Mo3WN4 (space group C2/m) / r2SCAN / unit-cell parameter a: 12.40 Å / lattice parameter b: 2.854 Å / length of lattice vector c: 4.951 Å / D_calc: 10.89 g/cm3 / average nearest-neighbour interatomic distance: 2.161 Å / lattice angle β of the conventional cell: 113.3 °